Simulation summary

rhombohedral LaPdAg2 (R3m) was studied in SevenNet-l3i5 (machine-learned potential), where its shear modulus (Hill average) equals 17.17 GPa, its Young's modulus (Hill average) equals 47.90 GPa, its elastic constant C11 equals 121.2 GPa, its elastic constant C12 equals 72.97 GPa, its elastic constant C13 equals 58.86 GPa and its elastic constant C33 equals 82.48 GPa.